{"compound": "monoclinic C3CsN3Se3", "space_group": "C2/c", "method": "HSE06", "calculated layer band gap [eV]": 2.45}